Crystal & Space group & Case & Functional & Result \\
\hline
Sc6Al2O & Fm-3m & - & HSE06 & near-Fermi-level density of states (DOS, window half-width ≈ 0.4 eV) 0.797 states/eV per atom \\
trigonal Sn$_{5}$Ge$_{5}$Si$_{2}$ & P3m1 & substitutional arsenic on the germanium site (site 1 of 5), 1 of 15 replaced & r2SCAN & calculated ε(lowest unoccupied) − ε(highest occupied) 0.000 eV \\
β-AuTi$_{3}$ & Pm$\bar{3}$n & substitutional lead on the gold site, 1 of 8 replaced & r2SCAN & near-Fermi-level density of states (DOS, window half-width ≈ 0.4 eV) 0.956 states/eV per atom \\
HfGe & Fm-3m & - & PET-OMAD-S (machine-learned potential) & K$_{0}$ 121 GPa \\